optB86b-vdW gives In₂SbTe₄ [R3̄m, no. 166] a volume of 32 Å³ per atom.
DFT-r2SCAN gives Sc₃Se₄ [Cmmm, no. 65] a bulk modulus of 66 GPa.
strained cells' levels (r²SCAN, without spin-orbit coupling) predicts that ordered Cu₂Cd₀.₅Zn₀.₅O₄ [P2/c, no. 13] has an electrons' deformation potential of 1.2 eV.
DFT-PBEsol predicts that Sc₃Rh₄Al [P4/mmm, no. 123] has a volume of 15 Å³ per atom.
DFT-r2SCAN predicts that NiS [Pm3̄m, no. 221] has a density of 5.18 g/cm³, an energy above competing phases of 93 meV/atom, a cohesive energy of 4.20 eV/atom and a states at Fermi level of 0.51 per eV per atom. Experiment gives NiS (millerite, R3m) a density of 5.374 g/cm³ (from unit cell). Experiment gives NiS (phase not stated) a cohesive energy of 189 kcal/mol.
r²SCAN+rVV10 predicts that Cs2ZnGeTe4 [C2/c] has a bulk modulus of 20 GPa.
DFT-r2SCAN gives MoN [Cmc2₁, no. 36] a density of 9.07 g/cm³, a cohesive energy of 5.73 eV/atom and a states at Fermi level of 0.347 per eV per atom. When MoN (hexagonal) is measured, the density is 9.18 g/cm³ (theoretical (full) density).
Boltzmann equation in r²SCAN+rVV10 gives ZnCo2Se4 [P3m1] (remark: without scattering by electrons or spins; metallic, and in good metals electrons carry most of the heat; the lattice part leaves out scattering by electrons, so may be too high) a ratio of the best direction's lattice thermal conductivity to the worst's at 300 K by the Boltzmann equation in r2SCAN of 11.95, a lattice thermal conductivity in its worst direction at 300 K by the Boltzmann equation in r2SCAN of 0.54 W/(m K) and a mean lattice thermal conductivity at 300 K by the Boltzmann equation in r2SCAN of 4.45 W/(m K).
DFT-r2SCAN predicts that a (0 1 0)-oriented Bi₂Te₃ surface [Fddd, no. 70] has a surface energy of 0.2 J/m².
DFT-r2SCAN gives a (0 1 1)-oriented Cs₆TlGaSb₄ surface [P2₁/m, no. 11] a surface energy of 0.2 J/m².
DFT-r2SCAN predicts that Ca₃Y₂Te₂SeS₂ [R3m, no. 160] has a density of 4.43 g/cm³, an energy above competing phases of 53 meV/atom, a cohesive energy of 4.83 eV/atom and a states at Fermi level of 0.15 per eV per atom.
Boltzmann equation in PET-MAD, on a structure that the potential relaxed and DFT didn't predicts that ZnPtTeO₆ [P4₂nm, no. 102] (temperature: 300) has a mean lattice thermal conductivity at 300 K by the Boltzmann equation in a learned potential of 11.66 W/(m K), a lattice thermal conductivity in its best direction at 300 K by the Boltzmann equation in a learned potential of 13.26 W/(m K), a lattice thermal conductivity in its worst direction at 300 K by the Boltzmann equation in a learned potential of 10.86 W/(m K), a ratio of the best direction's lattice thermal conductivity to the worst's at 300 K by the Boltzmann equation in a learned potential of 1.22, a mean lattice thermal conductivity with one isotope of each element at 300 K by the Boltzmann equation in a learned potential of 11.81 W/(m K) and a mean width of the phonons, as a share of their frequency, at 300 K by the Boltzmann equation in a learned potential of 1.16 %.